Simulation summary

According to BEEF-vdW on rescaled rev-vdW-DF2 geometries, subsurface O_i in Al$_3$Ta(110) (Al termination) (3 O* per cell, areal density 4.3 nm⁻², weakest-binding one moved to its minimum-energy site in the first 2.15 Å under the surface, other O* staying adsorbed) (remark: the same calculation in rev-vdW-DF2 missed its lab check on pure metals) has an energy relative to adsorbed O of 2.02 eV.